Calculated properties

## CH3C(C)C(C)CH* + O* → CH2C(C)C(C)CH* + OH* on Ru(10-11)
rev-vdW-DF2 results
remark: not checked against measurements
ΔE of reaction with adsorbates at infinite separation: 0.34 eV